DFT results

1. gas-phase electron-impact dissociative ionization e + AlHBr2 → AlHBr⁺ + Br + 2e: B2GP-PLYP-D3(BJ)//ωB97X-D3(BJ) (remark: not checked against measurements) thermochemical threshold energy at 0 K 11.56 eV
2. gas-phase ion-pair formation e⁻ + Si(NH2)(NMe2)2 → Si(NMe2)2⁺ + NH2⁻ + e⁻: B2GP-PLYP-D3(BJ)//ωB97X-D3(BJ) (remark: not checked against measurements) thermochemical threshold energy at 0 K 9.22 eV
3. gas-phase electron-impact dissociative ionization e + SbFCl → SbCl⁺ + F + 2e: ωB97M-V//ωB97X-D3(BJ) (remark: not checked against measurements) thermochemical threshold energy at 0 K 12.71 eV
4. gas-phase dissociative ionization e⁻ + Si(nPr)F3 → SiF3 + nPr⁺ (rearranged) + 2 e⁻: B2GP-PLYP-D3(BJ)//ωB97X-D3(BJ) (remark: not checked against measurements) thermochemical threshold energy at 0 K 11.31 eV
5. gas-phase negative ion formation via e⁻ + GaCl(OH)2 → Ga(OH)2⁻ + Cl: CCSD(T)//ωB97X-D3(BJ) (remark: not checked against measurements) thermochemical threshold energy at 0 K 2.22 eV
6. gas-phase dissociative ionization e⁻ + SiMe(vinyl) → SiMe⁺ + C2H3 + 2 e⁻: PBE0-D3(BJ)//ωB97X-D3(BJ) (remark: not checked against measurements) thermochemical threshold energy at 0 K 10.63 eV
7. the gas-phase dissociative ionization e⁻ + CrOBr3 → CrBr3 + O⁺ + 2 e⁻: PBE0-D3(BJ)//ωB97X-D3(BJ) (remark: not checked against measurements) thermochemical threshold energy at 0 K 17.56 eV
8. process SbHF(g) + e⁻ → SbF(g) + H⁺(g) + 2e⁻: CCSD(T)//ωB97X-D3(BJ) (remark: not checked against measurements) thermochemical threshold energy at 0 K 16.13 eV
9. the gas-phase dissociative electron attachment e⁻ + AlCl2(OSiH3) → AlCl(OSiH3) + Cl⁻: ωB97M-V//ωB97X-D3(BJ) (remark: not checked against measurements) thermochemical threshold energy at 0 K 1.50 eV
10. gas-phase negative ion formation via e⁻ + ClF3 → ClF2⁻ + F: r²SCAN-D4//ωB97X-D3(BJ) (remark: not checked against measurements) thermochemical threshold energy at 0 K -2.47 eV
11. gas-phase ion-pair formation e⁻ + GaMe(NiPr2) → GaMe⁺ + NiPr2⁻ + e⁻: PBE0-D3(BJ)//ωB97X-D3(BJ) (remark: not checked against measurements) thermochemical threshold energy at 0 K 8.56 eV
12. gas-phase dissociative ionization e⁻ + TiCl3(OiPr) → TiCl2(OiPr) + Cl⁺ + 2 e⁻: B2GP-PLYP-D3(BJ)//ωB97X-D3(BJ) (remark: not checked against measurements) thermochemical threshold energy at 0 K 17.06 eV
13. the gas-phase dissociative ionization e⁻ + tBuNHNH2 → tBu⁺ + N2H3 + 2 e⁻, parent molecule: tert-butylhydrazine: r²SCAN-D4//ωB97X-D3(BJ) thermochemical threshold energy at 0 K 9.08 eV
14. dissociative electron ionisation of isolated C2H3Cl to CHClCH⁺ + H + 2e⁻ (cation rearranged), parent molecule: chloroethylene: CCSD(T)//ωB97X-D3(BJ) thermochemical threshold energy at 0 K 12.80 eV
15. the gas-phase dissociative ionization e⁻ + AlH2(NH3) → AlH(NH3) + H⁺ + 2 e⁻: CCSD(T)//ωB97X-D3(BJ) (remark: not checked against measurements) thermochemical threshold energy at 0 K 16.10 eV
16. the gas-phase dissociative ionization e⁻ + WOCl3 → WOCl2⁺ + Cl + 2 e⁻: ωB97M-V//ωB97X-D3(BJ) (remark: not checked against measurements) thermochemical threshold energy at 0 K 12.53 eV
17. reaction InBr2I(g) + e⁻ → InBr2⁺(g) + I⁻(g) + e⁻: B2GP-PLYP-D3(BJ)//ωB97X-D3(BJ) (remark: not checked against measurements) thermochemical threshold energy at 0 K 7.49 eV
18. the gas-phase ion-pair formation e⁻ + Sc(OH) → Sc⁺ + OH⁻ + e⁻: PBE0-D3(BJ)//ωB97X-D3(BJ) (remark: not checked against measurements) thermochemical threshold energy at 0 K 9.63 eV
19. gas-phase ion-pair formation e⁻ + Ti(NEtMe)3 → Ti(NEtMe)2⁺ (rearranged) + NEtMe⁻ + e⁻: ωB97M-V//ωB97X-D3(BJ) (remark: not checked against measurements) thermochemical threshold energy at 0 K 8.17 eV
20. gas-phase dissociative ionization e⁻ + CoH(chd) → Co(chd) + H⁺ + 2 e⁻, chd: 1,3-cyclohexadiene: PBE0-D3(BJ)//ωB97X-D3(BJ) (remark: not checked against measurements; a ground state's spin is unsure) thermochemical threshold energy at 0 K 16.65 eV
21. process CH2NH2(g) + e⁻ → NH2CH(g) + H⁺(g) + 2e⁻, parent molecule: aminomethyl radical: B2GP-PLYP-D3(BJ)//ωB97X-D3(BJ) (remark: not checked against measurements) thermochemical threshold energy at 0 K 16.72 eV
22. gas-phase dissociative electron attachment e⁻ + MeSO3H → CH3SO2 + OH⁻, parent molecule: methanesulfonic acid: CCSD(T)//ωB97X-D3(BJ) (remark: not checked against measurements) thermochemical threshold energy at 0 K 2.01 eV
23. electron-attachment-induced OH loss from gas-phase Re(OH)4 giving Re(OH)3⁻: CCSD(T)//ωB97X-D3(BJ) (remark: not checked against measurements) thermochemical threshold energy at 0 K 2.75 eV
24. the gas-phase ion-pair formation e⁻ + TiCl2(NH2)2 → TiCl2(NH2)⁺ + NH2⁻ + e⁻: CCSD(T)//ωB97X-D3(BJ) (remark: not checked against measurements; some of this molecule's thresholds have a large triples correction) thermochemical threshold energy at 0 K 10.88 eV